First-principles data

The etch step (*NH)Si(CH3)3 + HF(g) + H2O(g) → *NH2 + H2O(g) + SiF(CH3)3(g) (HF breaking the last Si-N back bond, with H2O as the proton's relay) on low-cristobalite SiO2(101) carrying 4.9 single silanol (≡Si–OH) sites per nm² (computational cell spanning 1.63 nm² in the surface plane) was studied in r²SCAN+rVV10 (remark: not checked against measurements; a better way to the gas may need less), where its E(both gaseous products desorbed) − E(both adsorbed) equals 1.24 eV.
Within r²SCAN+rVV10, the etch step *Hf + *OH + HF(g) + NH3(g) → *Hf-F + H2O(g) + NH3(g) (HF turning OH into H2O, with NH3 as the proton's relay) on hydroxylated m-HfO2(001) (7.6 bridging OH nm⁻²) (simulation cell with a 1.06 nm² cross-section parallel to the surface) (remark: not checked against measurements; a better way to the gas may need less; the product is barely a minimum) is found to have an E_des,total (both gaseous products) of 2.16 eV.